MS-B86bl run on LiNO2 (Imm2, no. 44) finished: mean atomic volume = 11.1 A^3/atom
HSE06 run on Zn2SSe (P-4m2, no. 115), at 4.5 GPa finished: unit-cell edge length a = 3.861 angstrom, length of lattice vector c = 10.89 angstrom, mass per unit volume = 4.945 g cm⁻³, mean nearest-neighbour (NN) spacing = 2.352 angstrom, shortest S–X distance (X in the first shell) = 2.321 angstrom, first-shell S bond distance (max.) = 2.321 angstrom
PBEsol run on Al5As2Sb3 (Imm2) finished: E_form = -0.23 eV atom⁻¹
HSE06 run on In4BAs4Sb (R3m, no. 160) (remark: doubtful) finished: calculated Eg^dir = 0.306 eV
r2SCAN+SOC run on Sr2ZnGa3Al4 (P-4m2, no. 115) finished: mean atomic volume = 21.0 A^3/atom
PET-OMat-S (machine-learned potential) run on NbCo2Zn (Fm-3m, no. 225) finished: lowest zone-center optical phonon frequency (negative if imaginary) = 198.6 cm-1
r2SCAN run on In3Al3P5Bi (Cm, no. 8) finished: conduction-band effective mass = 0.17 m_e
HSE06 run on nickel digermanide (Pnnm, no. 58) finished: density of electronic states g(E) within roughly 0.4 eV on either side of the Fermi level = 0.273 states/eV per atom, polycrystalline shear modulus in the Voigt-Reuss-Hill approximation = 61.93 GPa, Hill Young's modulus EH = 159.0 GPa, ω_max(Γ) of the simulation cell = 277.1 cm-1, νH = 0.283, speed of sound (longitudinal, polycrystalline) = 5.253 km/s
HSE06 run on Mo2Sn3Pb (Fmm2) finished: E_form = 0.12 eV atom⁻¹
evGW0@r2SCAN run on Pb4Cd2S3Se3 (C2/m) finished: calculated energy gap = 0.99 eV
HSE06 run on BiMoN3 (Cmcm, no. 63) finished: calculated Eg^dir = 1.809 eV
PBEsol+DMFT run on LiTiTe2 (P-3m1, no. 164), lattice fixed to that of LiScTe2 finished: long-time d-shell moment in the paramagnet (maximum over sites) = 0.749 μ_B, largest unscreened (instantaneous) d-shell local moment = 1.674 μ_B, quasiparticle mass enhancement factor m*/mb = 1.764
r2SCAN+rVV10 run on HfPtPdCu (I-4m2, no. 119) finished: mean atomic volume = 15.2 A^3/atom
PBEsol run on LaNbGe (P4/nmm, no. 129) finished: B0 = 77 GPa
PBEsol run on NaRb2N (C2, no. 5) (remark: doubtful) finished: average first-shell bond length around the Rb site = 3.107 angstrom
PBEsol run on HfSnS4 (I-4, no. 82) finished: θD from the mean sound velocity = 136.8 K
r2SCAN+D3(BJ) run on magnesium hafnate (R-3, no. 148) finished: mean atomic volume = 11.4 A^3/atom
PET-MAD-S 1.6 (machine-learned potential) run on AlBAsSb (Pmm2, no. 25), biaxially strained by +0.5% in the (001) plane finished: ΔE vs. the undeformed cell = 0.401 meV/atom, average in-plane stress (tensile positive) = 0.620 GPa
r2SCAN run on CsHgBrICl (P21/m) finished: mean nearest-neighbor distance dNN(I) = 2.757 angstrom, mean nearest-neighbor distance dNN(Cl) = 2.490 angstrom
PET-MAD-S 1.6 (machine-learned potential) run on InGa4PSb4 (I-4) finished: lowest zone-center optical phonon frequency (negative if imaginary) = 63.14 cm-1
HSE06 run on Ga2AlN2P (P3m1, no. 156) finished: density of electronic states g(E) within roughly 0.2 eV on either side of the Fermi level = 0.043 states/eV per atom
rev-vdW-DF2 run on Pb5Ge4Si3 (P3m1, no. 156) finished: density of electronic states g(E) within roughly 0.4 eV on either side of the Fermi level = 0.307 states/eV per atom
PET-OMAD-S (machine-learned potential) run on L12 ZrPt3 (Pm-3m, no. 221) finished: polycrystalline shear modulus in the Voigt-Reuss-Hill approximation = 105.9 GPa, Hill Young's modulus EH = 273.7 GPa, elastic modulus C11 = 331.8 GPa, elastic modulus C12 = 162.5 GPa, elastic modulus C44 = 123.1 GPa, νH = 0.292
evGW@r2SCAN run on K2CaI4 (C2/m) finished: calculated energy gap = 7.01 eV
MACE-MPA-0 (machine-learned potential) run on BaLa2Pt (R3m, no. 160) finished: lowest zone-center optical phonon frequency (negative if imaginary) = 26.72 cm-1
WC run on A15 Zr3Au finished: density of electronic states g(E) within roughly 0.4 eV on either side of the Fermi level = 1.056 states/eV per atom
PBEsol run on Mo2InC (R3m, no. 160) finished: B0 = 189 GPa
HISS run on Rb2AsI5 (I4mm, no. 107) finished: calculated energy gap = 2.91 eV
PET-OMat-S (machine-learned potential) run on beryllium selenide (P4_2/mnm, no. 136) finished: mean atomic volume = 18.2 A^3/atom
PBEsol run on Ba2SrIn2As4 (C2/m) finished: mean atomic volume = 29.1 A^3/atom
PET-OMAD-S (machine-learned potential) run on V5Mo2 (I4/mmm, no. 139), at 5 GPa (remark: without LO-TO splitting) finished: highest optical phonon frequency at Γ = 295 cm-1
HSE06+D3 run on Pb2CdI6 (P-31m, no. 162), biaxially strained by -2.25% in the (0001) plane finished: lowest zone-center optical phonon frequency (negative if imaginary) = 18.41 cm-1